Simulation summary

Crystal, Symmetry, Case, Functional, Remark, Result
InVN2Cl2, Cm, "biaxial ε_∥ = -2%, (100) plane", PBE+D3(BJ), -, strain-induced change in total energy 6.152 meV/atom; average of the two in-plane principal stresses (tension taken as positive) -2.553 GPa
Ag2Cu3Se4, P-43m, "biaxial ε_∥ = -1.6%, (001) plane", PBEsol, -, strain-induced change in total energy 1.456 meV/atom; average of the two in-plane principal stresses (tension taken as positive) -0.657 GPa
Li2PdO2, Immm, uniaxially strained by -0.75% along [010], MACE-MPA-0 (machine-learned potential), -, "strain-induced change in total energy 0.219 meV/atom; σ (uniaxial, tension positive) -0.866 GPa"
MgCoO2, Pmn21, "biaxial ε_∥ = -1%, (010) plane", rigid-ion Morse (force field), -, strain-induced change in total energy 0.860 meV/atom; average of the two in-plane principal stresses (tension taken as positive) -1.141 GPa
CaB6, Pm-3m, +2.4% biaxial strain in the (110) plane, rVV10, -, strain-induced change in total energy 10.08 meV/atom; average of the two in-plane principal stresses (tension taken as positive) 6.374 GPa
Cd4SeTe3, Cm, +1.2% biaxial strain in the (100) plane, PET-OMat-S (machine-learned potential), -, strain-induced change in total energy 2.035 meV/atom; average of the two in-plane principal stresses (tension taken as positive) 0.789 GPa
TaWMo2Se8, Cm, uniaxially strained by +1.5% along [001], PBE+D3(BJ), -, "strain-induced change in total energy 2.305 meV/atom; σ (uniaxial, tension positive) 2.497 GPa"
Sn2GeTe3, P-3m1, "+2% [0001] uniaxial strain, lateral dimensions fixed", r2SCAN, doubtful, strain-induced change in total energy 2.728 meV/atom
PNbS4, I-4, "biaxial ε_∥ = -2%, (001) plane", PBEsol, -, strain-induced change in total energy 0.593 meV/atom; average of the two in-plane principal stresses (tension taken as positive) -0.197 GPa
Fe3PtNi4, P4/mmm, "+1% [001] uniaxial strain, lateral dimensions fixed", MACE-MPA-0 (machine-learned potential), -, "strain-induced change in total energy 1.191 meV/atom; σ (uniaxial, tension positive) 3.171 GPa"
RhSb3, Im-3, "biaxial ε_∥ = -2.4%, (001) plane", LDA, -, strain-induced change in total energy 21.34 meV/atom; average of the two in-plane principal stresses (tension taken as positive) -6.012 GPa
ordered CuIn0.5Al0.5S2, I-4, "biaxial ε_∥ = -2%, (001) plane", PBE+D3(BJ), -, strain-induced change in total energy 3.838 meV/atom; average of the two in-plane principal stresses (tension taken as positive) -1.579 GPa
Bi4AsO4I, C2/m, uniaxially strained by +2.25% along [100], PBEsol, -, "strain-induced change in total energy 2.775 meV/atom; σ (uniaxial, tension positive) 2.005 GPa"
ordered In0.5Al0.5Sb, P-4m2, "biaxially strained by -2.25% in the (001) plane, cell otherwise fixed", PET-MAD-S 1.6 (machine-learned potential), -, strain-induced change in total energy 10.89 meV/atom; average of the two in-plane principal stresses (tension taken as positive) -2.527 GPa
In2GaSb2Bi, Imm2, "-4.5% uniaxial strain along [001], other dimensions held", PBEsol, doubtful, strain-induced change in total energy 13.28 meV/atom
ordered Ta0.5Nb0.5C, P-6m2, "biaxial ε_∥ = +0.8%, (0001) plane", PET-OMat-S (machine-learned potential), -, strain-induced change in total energy 2.499 meV/atom; average of the two in-plane principal stresses (tension taken as positive) 3.724 GPa